## CsTlF$_{2}$(001) slab in C2/m, 10.8 Å slab
SevenNet-l3i5+D3(BJ) (machine-learned potential) results
E$_{surf}$: 0.4 J/m^2

## Ag$_{2}$GeSTe$_{2}$ in Cmc2$_{1}$
PBEsol results
wavenumber of the lowest-lying optical phonon at the Brillouin zone centre (negative if imaginary): 24.61 1/cm

## Ba$_{2}$Au$_{4}$In$_{3}$Sb in P$\bar{4}$m2
HSE06 results
density of states within about 0.4 eV of the Fermi energy: 0.450 states/eV per atom

## GeSi$_{6}$C in Amm2, substitutional Sb impurity at the Ge site, 1/4 substitution
r²SCAN+SOC results
density of states within about 0.4 eV of the Fermi energy: 0.112 states/eV per atom